Calculated properties

When cubic Th-In compound Th$_{3}$In in Pm$\bar{3}$m, #221 is calculated with r²SCAN+rVV10, the volume is 30.1 Å^3/atom.